Calculated properties

r2SCAN predicts that a neutral O interstitial (Oᵢ) in Mg₂FeO₄ (Fddd) (relative to the pure elements, supercell of 28 atoms) has an E_form of 1.68 eV.
SCAN+rVV10 predicts that Cd on the Ga site (Cd_Ga) (12-fold site) in CaPtGa₅ (P4/mmm) (1 in every 20 substituted) (remark: doubtful: it includes the strain energy of another functional's geometry) has a ΔE_sub of 0.18 eV.
r2SCAN+SOC predicts that a (100) slab of Pt₂CuAl (I4/mmm) (8.0 Å thick film) has a calculated VBM–CBM gap of 0.00 eV.
rev-vdW-DF2 predicts that MoW₃O₈F₈ (Imm2) has a formation energy per atom of -2.49 eV per atom.